{"formula": "NaTh₂Ga₂Ge₂N₂ (0001)", "sg": "P3̄m1", "xc": "r2SCAN", "WF [eV]": 2.71}
{"formula": "FeNiP", "sg": "P4/nmm", "case": "(211) surface", "xc": "r2SCAN", "WF [eV]": 4.79}
{"formula": "Y₅Ni₁₀Al₂ (110)", "sg": "Imm2", "case": "treated as non-magnetic", "xc": "r2SCAN", "WF [eV]": 3.47}
{"formula": "ScNb₄Ge₃ (112)", "sg": "I4/mcm", "xc": "r2SCAN", "WF [eV]": 3.56}